Q: What does r²SCAN ΔSCF on r²SCAN+rVV10 geometries give for a surface Hf atom (bonded to 4 F and 4 O; 2.3 Å below the adsorbate-free surface's top heavy atom) beside intact adsorbed N2H4 on fluorinated m-HfO2(-111) slab with 18.3 F atoms per nm² of surface (surface concentration Γ = 0.76 nm⁻²) (remark: its lab check passed, but had no case like this; the surface is metastable, as it has a lower form; its calibration, in a metal, may not carry over; a bond of the surface opens; less sure for a transition metal in a compound)?
A: The core-level Hf 4f7/2 binding energy (from the vacuum level of the adsorbate-free surface, calibrated to one measured line) is 24.75 eV.

Q: What does r²SCAN+rVV10 give for the band of the bend of CH bonded to two C and Ru (mixed with the C-C stretch of CH bonded to two C and Ru; the highest in wavenumber of 6 such; 2 modes per cell) at the reacting site after the step RuCp2 → Ru(C5H5)* + C5H5* on Rh(111) (clean) (computational cell 1.0 nm² in area) (remark: not checked against measurements; the product may have lower forms)?
A: The infrared intensity (per cell, field normal to the surface) is 0.0 km/mol.